- adsorbate-free Al(111), Cl atom (in Cl2MoO2; bonded to Mo) of reacted MoO2Cl2 (split into ClMo (on Al), 2 × O (on Al) and Cl (on Al)), coverage 0.91 per nm²: RPBE ΔSCF on r²SCAN+rVV10 geometries (remark: its lab check passed, but had no case like this; other products may be lower) Fermi-referenced Cl 2p3/2 XPS binding energy calibrated to a single measured peak 198.26 eV
- gas-phase reaction Cu(nacnac)(SMe2) → Cu(nacnac) + Me2S, nacnac: N,N'-dimethyl-2,4-pentanediiminato: PBE0-D3(BJ) (remark: this method missed its lab check) enthalpy of bond dissociation at 298 K 97.9 kJ mol⁻¹, reaction entropy change at 298 K, 1 bar 152 J/(mol K)
- amorphous multicomponent oxide with In, Ga and Zn cations in a mole ratio of 1:2:1, Ga atom (bonded to 4 O; 3.76 Å from the defect) at an O vacancy holding one H (charge -1; as H on metal; the missing O was bonded to 3 Ga; nearest metals In at 1.6 Å, Zn at 1.7 Å, In at 2.6 Å, Ga at 2.7 Å and Zn at 3.9 Å): DFT-r2SCAN (remark: not checked against measurements; a learned potential made the glass; metals trap two of the electrons, and in HSE06 such forms are almost never as stable as charge +1; without the cell's charged background, about 0.2 eV higher per unit of positive charge; with the core hole its sign may differ) Ga 1s BE shift (initial state only) vs. mean Ga BE of the defect-free film 0.20 eV, initial-state gallium 1s core-electron binding energy minus that of the same atom without the defect -0.04 eV
- gas-phase reaction Zn(OtBu)2 + H2O → Zn(OH)(OtBu) + tBuOH: transition-state theory on ωB97M-V//PBE0-D3(BJ) (remark: not checked against measurements; the saddle lies below the separated products; the reactants first form a complex; the barrier from the reactants' complex may be much higher) common logarithm of the pseudo-unimolecular rate constant in s⁻¹ at 200 °C with the co-reactant at 100 Pa 4.2, common logarithm of the pseudo-unimolecular rate constant in s⁻¹ at 300 °C with the co-reactant at 100 Pa 3.8, common logarithm of the pseudo-unimolecular rate constant in s⁻¹ at 400 °C with the co-reactant at 100 Pa 3.5
- gas-phase dissociative ionization e⁻ + Ge(CH2tBu)Cl3 → Ge(CH2tBu)Cl2⁺ + Cl + 2 e⁻: ωB97M-V//ωB97X-D3(BJ) (remark: not checked against measurements) thermochemical threshold at 0 K 11.23 eV
- the reaction Ir(EtCp)(CO)2(g) + 1/2 O3(g) → Ir(s) + cyclo[C(CHCH3)CHCHCHCH](g) + 2 CO(g) + 1/2 O2(g) + 1/2 H2O(g): ωB97M-V with measured sublimation enthalpies (remark: this method missed its lab check) reaction enthalpy at 298 K -0.28 eV
- clean ruthenium (0001) surface, reaction MoO2Cl2 → MoOCl2* + O* at a full inhibitor layer of pyridine (bound by pyridine → pyridine*; 2.5 per nm²), 1.57 nm² cell: r²SCAN+rVV10 Bader charge of the reacting Mo atom at the transition state 2.00 e, Bader charge of the reacting O atom at the transition state -0.96 e
- H interstitial in amorphous InGaZnO4 (cooling rate 270 K/ps), mean over sites: HSE06 + transition-state theory with r²SCAN prefactors (remark: a learned potential made the glass; not checked against measurements; in r2SCAN it would probably ionise first at some sites) log10 hopping rate [s⁻¹], easiest (lowest-Ea) H hop among metals, charge -1, 100 °C 2.0, log10 hopping rate [s⁻¹], easiest (lowest-Ea) H hop among metals, charge -1, 250 °C 5.2, log10 hopping rate [s⁻¹], easiest (lowest-Ea) H hop among metals, charge -1, 400 °C 7.0
- amorphous SiO2 with 4.1×10¹⁴ OH/cm², reaction O-[C3H9Si]* + Ta(NMe2)5 → O-Ta(NMe2)4* + [C3H9Si]NMe2 (Ta(NMe2)5 = pentakis(dimethylamido)tantalum) at a full inhibitor layer of (dimethylamino)trimethylsilane (bound by SiMe3(NMe2) + H* → SiC3H9* + C2H7N; 2.8 per nm²), 1.45 nm² cell: rev-vdW-DF2//r²SCAN+rVV10 (remark: not checked against measurements; from a constrained structure, not a true saddle; one patch of a glass that a learned potential made; the slab has a lower form) transition-state energy relative to the separated reactants 3.07 eV, transition-state energy relative to the adsorbed state 3.66 eV
- gas-phase dissociation Te(SiMe3)F⁺ → TeF + SiMe3⁺: ωB97M-V//ωB97X-D3(BJ) (remark: not checked against measurements) energy change on dissociation at 0 K 0.96 eV
- hydroxylated monoclinic ZrO2(-111), with 4.5 bridging OH per nm², Hf atom (in C11H24HfN3; bonded to 3 N and 5 C, and to O of the surface) of reacted HfCp(NMe2)3 (turned into C11H24HfN3 (with H from the slab, on O)), coverage 0.75 per nm²: PBEsol ΔSCF on r²SCAN+rVV10 geometries (remark: its lab check passed, but had no case like this; its calibration, in a metal, may not carry over; other products may be lower; less sure for a transition metal in a compound) Hf 4f7/2 BE (vs. E_vac of the adsorbate-free surface, one-point calibration to experiment) 20.19 eV
- aqueous [FeF3(H2O)3], octahedral, sextet: ωB97M-V/SMD//B3LYP-D4 with no outer waters E(HOMO) -11.513 eV, LUMO energy level (E_LUMO, potentially a diffuse state) -0.619 eV, solvation energy ΔE_solv in implicit solvent -244.0 kJ mol⁻¹, electric dipole moment (μ) 18.07 D
- Ga substituting for Sn in free-standing monolayer 1T-SnSe2: dielectric-dependent range-separated hybrid r²SCAN (remark: a further charge may be stable) maximum stable charge state 2 e, lowest thermodynamically stable charge state -1 e
- molybdenum phosphide (P-6m2), isolated 1.11 nm thick (0001) slab, 7 atomic layers, both faces P-terminated, 300 K, current along [11-20]: RPBE on rescaled r²SCAN geometries (remark: not checked against measurements; very sensitive to the Fermi level) Sharvin conductance per unit width 4.23 G₀/nm, ballistic conductance per unit cross-sectional area 0.292 ×10¹⁵ S/m², (G_bal/A)/(G_bal/A)_bulk 0.484, conductivity relative to bulk at the same constant relaxation time 0.279
- adsorbate-free Si(100) with buckled Si-Si dimers in a p(2×2) arrangement, C atom (bonded to 2 O and C, and to Si of the surface) of intact adsorbed EtCOOH, coverage 0.85 per nm²: r²SCAN+rVV10 min. C-O bond distance 1.39 angstrom, maximum C–O bond length 1.44 angstrom, bond length d(C-C) 1.51 angstrom, C–Si bond length to the surface 2.03 angstrom, height relative to the topmost heavy atom of the surface before adsorption 1.5 angstrom
- 4H-silicon carbide, Pt_i, in the lowest form on its migration path: DFT-PBEsol (remark: not checked against measurements) lowest eigenvalue of the elastic dipole tensor in charge state 0 (positive for lattice expansion) 19.9 eV, second-largest principal component of the elastic dipole tensor for charge state 0 (positive if the defect expands the lattice) 28.0 eV, elastic dipole tensor, max. principal value (q = 0, > 0 for expansion) 41.4 eV
- beta-gallia, nearest-neighbor Va_O–H_i pair, on the O site with 3 Ga neighbours at a mean 1.91 Å, net spin 1 μB at charge +2 and 0 μB at charge +1, in a metastable form at charge +1: HISS (remark: one charge is never the lowest (negative U); the pair isn't bound at some charges; such values missed their lab check) vertical PL energy, conduction band electron captured by the defect at q = +2 1.06 eV, optical ionization energy (vertical) for electron detrapping from charge +1 3.90 eV
- the gas-phase dissociative ionization e⁻ + SiOFBr → SiOBr + F⁺ + 2 e⁻: ωB97M-V//ωB97X-D3(BJ) (remark: not checked against measurements) thermochemical threshold at 0 K 23.48 eV
- two-atom system of uncharged Sr and Te in free space, lowest electronic state found, spin-unrestricted: scalar-relativistic r²SCAN number of unpaired electrons (nα − nβ) at r = 1.4 Å 2, number of unpaired electrons (nα − nβ) at r = 1.5 Å 0.00, number of unpaired electrons (nα − nβ) at r = 1.6 Å 0.00, number of unpaired electrons (nα − nβ) at r = 1.8 Å 0.00, number of unpaired electrons (nα − nβ) at r = 2 Å 0.00, number of unpaired electrons (nα − nβ) at r = 2.2 Å 0.00
- gas-phase ion-pair formation e⁻ + SiH2=NH → SiHNH⁺ (rearranged) + H⁻ + e⁻, parent molecule: silanimine: r²SCAN-D4//ωB97X-D3(BJ) (remark: not checked against measurements) thermochemical threshold at 0 K 8.92 eV
- amorphous Ga-Zn oxide (Ga:Zn = 1:5), O atom (bonded to 4 Zn at 1.91 to 2.04 Å), defect-free, quenched sample 2: DFT-r2SCAN (remark: such values missed their lab check; a learned potential made the glass) C_Q (e²qQ/h) of ¹⁷O 2.11 MHz, asymmetry parameter of the nuclear quadrupole interaction 0.38
- GaN:Lu (16.7 cat%), layered hexagonal structure with the layers fixed flat, clamped to the wurtzite phase's (0001) plane at +2% biaxial strain, one quasi-random Ga40Lu8N48 cell: r²SCAN+rVV10 average effective coordination number of Ga 3.2, mean Ga bond length 1.903 angstrom, average effective coordination number of Lu 4.4, mean Lu bond length 2.162 angstrom, average effective coordination number of N 3.1, mean N bond length 1.926 angstrom
- HF2⁻-mediated Si–N bond breaking in the Si(OH)3-NHSiH3 cluster model of silicon nitride in water, 3 further explicit waters, etchant at 1 mol/L, associative path: LC-ωPBE-D3(BJ)/SMD//B3LYP-D4 (remark: this method missed its lab check) ΔGRC relative to isolated reactants (T = 25 °C) 15.0 kJ mol⁻¹, ΔG_TS1 referenced to the separate reactants (Si–F bond making and H transfer, T = 25 °C) 52.6 kJ mol⁻¹, Gibbs free energy of the first intermediate (adduct) relative to the separated reactants at 25 °C 34.4 kJ mol⁻¹, Gibbs free energy of TS2 (2 H transfers) relative to the separated reactants at 25 °C 59.2 kJ mol⁻¹, ΔG of the second intermediate vs. separated reactants (adduct, 25 °C) 0.3 kJ mol⁻¹, Gibbs free energy of TS3 (Si-N bond cleavage) relative to the separated reactants at 25 °C 14.3 kJ mol⁻¹
- gaseous (cyclopentadienyl)tris(dimethylamido)hafnium (HfCp(NMe2)3), C atom (bonded to 3 H and N; one of 6 alike), isolated molecule: RPBE ΔSCF on r²SCAN+rVV10 geometries (remark: its lab check passed, but lacked some of these elements) C 1s CEBE (vs. vacuum, calibrated to one measured line) 290.66 eV, ΔEB(C 1s) relative to C bound to 4 H in CH4(g) -0.18 eV
- reaction H2O* + I* → HI* + OH* on the Al/Sc-terminated Al3Sc(111) surface: rev-vdW-DF2 stretched O-H bond length in the TS geometry (bond breaking) 1.69 angstrom, H–I distance in the transition state, forming bond 1.72 angstrom, magnitude of the TS imaginary frequency with the slab atoms held fixed 60 1/cm, total net Bader charge of the adsorbed species in the TS geometry -0.87 e, ZPE difference between transition state and initial state -0.12 eV
- F-43m SiGe containing 8.7×10²⁰ cm⁻³ of P_Ge defects (3.7% of Ge sites), ordered alloy, periodic array of neutral dopants, at the undoped r2SCAN lattice, no spin-orbit coupling: HSE06 on r²SCAN geometries (remark: not checked against measurements; the Fermi level is uncertain) electron Fermi energy referenced to the conduction band edge 0.259 eV
- aluminum nitride (P6_3mc), cleavage fracture along a (10-10) sheet of N_i defects, wurtzite structure, 1.62 N per nm² or 1 per 4 primitive cells of the plane, neutral cell, cut between atomic planes 1.79 Å apart, with Al and N outermost on both sides: r²SCAN+rVV10 on r²SCAN geometries (remark: not checked against measurements; may depend on the slab's thickness) relaxed ΔW_sep per N atom (bulk-to-surface E_seg, negative if embrittling) -2.33 eV, relative shift of the relaxed separation work from the pure-crystal value -11.6 %, relaxed cleavage energy (sum over both faces) 4.63 J/m²
- reaction of aqueous HF with SiH2(GeH3)-H (a cluster model of SiGe) that breaks the Si-H bond, 3 further explicit waters, etchant at 1 mol/L, associative path: ωB97M-V/SMD//B3LYP-D4 (remark: this method missed its lab check) gas-phase electronic energy term in the Gibbs free energy barrier ΔG‡ at 25 °C 81.9 kJ mol⁻¹, implicit solvation contribution to the free energy barrier at 25 °C -37.5 kJ mol⁻¹, zero-point vibrational energy (ZPVE) contribution to the Gibbs energy of activation at 25 °C -4.4 kJ mol⁻¹, ΔH‡_thermal (25 °C, excl. ZPE) 2.4 kJ mol⁻¹, −TΔS contribution to ΔG‡ at 25 °C 40.9 kJ mol⁻¹
- gas-phase ion-pair formation e⁻ + SiH2(NHtBu)2 → SiH(NHtBu)2⁺ + H⁻ + e⁻: ωB97M-V//ωB97X-D3(BJ) (remark: not checked against measurements) thermochemical threshold at 0 K 8.36 eV
- clean TiN(100) slab, Cl atom (bonded to Mo, and to Ti of the surface; one of 2 alike) of intact adsorbed MoO2Cl2, coverage 0.86 per nm²: r²SCAN ΔSCF on r²SCAN+rVV10 geometries (remark: its lab check passed, but had no case like this) Fermi-referenced Cl 2p3/2 XPS binding energy calibrated to a single measured peak 198.96 eV
- intact In–O bond close to the interface between amorphous SiO2 and the amorphous InGaZnO4 beneath it (model 2), 0.4 Å into the amorphous SiO2 from interface 1, total charge 0, reaction: among the atoms of In-O + HCl, a step that breaks In-O, In-O and In-O and forms In-O, In-O, In-Cl and Zn-O: HSE06 + transition-state theory with a kT/h prefactor (remark: one path at one site in one model; a more direct path may be much lower; an end point may not be fully relaxed; may include a change elsewhere in the stack; more than one step, with one saddle converged; not checked against measurements) log10 of the forward rate per second (at 125 °C) 5.3, log10 of the forward rate per second (at 400 °C) 8.7
- bare Rh(111), reaction MoF6 → MoF5* + F* (dissociative adsorption), 0.99 nm² cell: transition-state theory on RPBE//r²SCAN+rVV10 (remark: r2SCAN+rVV10 missed its lab check on barriers; its electronic state is in doubt; r2SCAN+rVV10's magnetism here may be an artefact) log10(rate/s⁻¹) per free site from the gas at 1 Torr, 400 °C -8.0